Compound	Symmetry	System	Functional	Calculated band gap [eV]
rhombohedral Zr3NbN4	R-3m	(11-20)-oriented surface, 4.8 Å film	HSE06 hybrid DFT	0.0
cubic Pt3In8Ga	Pm-3m	(1 1 1)-oriented surface, 7.4 Å film	HSE06 hybrid DFT	0.0
tetragonal WPt5Zn4	P4/mmm	-	OFR2	0.0
monoclinic RbAg2AuSe2	C2/m	-	SG4	1.3
trigonal NiCu2Zn3	P-3m1	(10-10)-oriented surface, 7.1 Å film	DFT (PBEsol)	0.0
rhombohedral Pd2NiAu	R-3m	-	HSE06 hybrid DFT	0.0
orthorhombic Bi2InSbTe6	Imm2	(0 1 0)-oriented surface, 9.5 Å film	HSE06 hybrid DFT	0.0
rhombohedral Ti4BiSb3	R3	-	HSE06 hybrid DFT	0.0